Calculated properties

Fe2CrCSn in P4/mmm by mBEEF -> magnetic moment 1.3 μB/atom
ordered Mg0.75Hg0.25O in R-3m by PBEsol+D3(BJ)+U -> volume 10 Å³/atom
BeTe in F-43m, -2.25% uniaxial strain along [110] by DFT-HSE06 -> computed band gap 2.4 eV [observed: unstrained BeTe (F-43m): band gap 2.8 eV (indirect)]
CoNiCd2 in P4/mmm by DFT-HSE06 -> bulk modulus 124 GPa